DFT results

| Formula | Space group | System | Functional | Remark | Result |
|---|---|---|---|---|---|
| In-Ga-Zn oxide (amorphous, 1:3:6 metal atomic ratio) | - | Ga atom (bonded to 4 O; 2.89 Å from the defect) at interstitial H (charge -1; as H on metal; nearest metals Zn at 1.6 Å, Zn at 1.7 Å, Zn at 2.8 Å, Zn at 2.8 Å and Ga at 2.9 Å) | LAK on r²SCAN geometries | such values missed their lab check; a learned potential made the glass; usually not the lowest form at this charge; includes a lasting rearrangement of the glass | quadrupole coupling C_Q of ⁷¹Ga -11.5 MHz |
| wurtzite aluminum nitride | - | substitutional germanium on the aluminum site adjacent to substitutional magnesium on the aluminum site (Ge_Al–Mg_Al), charge +1, spin 1/2, about Cs symmetry, nucleus: Mg with 4 N at 1.99 to 2.20 Å, part of the defect, 2.2 Å from the atom with the most spin | r²SCAN on HSE06 geometries | the isotropic part lacks core polarization | isotropic ²⁵Mg hyperfine coupling a 6.34 MHz; axial ²⁵Mg hyperfine coupling b (A∥ = a + 2b) -1.79 MHz |
| clean GaN(11-20) surface | - | neutral Y atom on Ga's site, in-plane supercell area 1.14 nm² | r²SCAN+rVV10 | - | Bader charge of the Y atom (in the top atomic layer) 2.03 e; Bader charge of the Y atom (in the second atomic layer) 2.01 e; Bader charge of the Y atom (in the third atomic layer) 2.00 e; Bader charge of the Y atom (in the fourth atomic layer) 2.00 e; Bader charge of the Y atom (in the fifth atomic layer) 2.00 e |
| clean Si(111)-2×2 with adatoms | - | band of the Si-H stretch of SiH bonded to three Si (one mode per cell) at the reacting site after the step AsH3(g) → AsH2* + H* (at an adatom and the nearest rest atom (bare Si and bare Si)), 1.5 nm² cell | DFT (PBEsol) | not checked against measurements; the product may have lower forms | infrared intensity (per cell, field normal to the surface) 5.0 km/mol |
| adsorbed CH3N(CH3)CH2CHCH2 on Ni–Si-terminated NiSi(010) (lattice constants ordered b < a < c) | - | - | detailed balance with unit sticking on optB88-vdW//rev-vdW-DF2 | the same calculation in rev-vdW-DF2 missed its lab check on binding energies | log10 of the desorption rate constant in s⁻¹ (200 °C) -9.3; log10 of the desorption rate constant in s⁻¹ (300 °C) -4.2; log10 of the desorption rate constant in s⁻¹ (400 °C) -0.6 |
| bare β-Si3N4(0001) | - | C atom (bonded to H, 2 C and Zr) of intact adsorbed ZrCp(NMe2)3, coverage 0.67 per nm² | HSE06 ΔSCF on r²SCAN+rVV10 geometries | its lab check passed, but had no case like this; the surface is metastable, as it has a lower form; partly dissociated, with a bond stretched by over 18% | core-level C 1s binding energy (from the vacuum level of the adsorbate-free surface, calibrated to one measured line) 289.23 eV |
| InAlP2 | P-4m2, #115 | substitutional niobium on the indium site (Nb_In) | r²SCAN with HSE06 band edges | less sure for a partly filled d or f shell | transition level above valence band (+1/0) 0.95 eV; transition level below conduction band (+1/0) 1.32 eV |
| PbF2 (β polymorph), (111) surface | - | reaction Pb(NH3)* + 2 F* → Pb vacancy + PbF2(NH3)(g) at a top Pb atom (originally bonded to 7 F), 1.35 nm² slab cell | HSE06-D3(BJ)//r²SCAN+rVV10 | not checked against measurements; the vacancy's form may be peculiar to r2SCAN+rVV10 | desorption energy of the etch product 2.87 eV |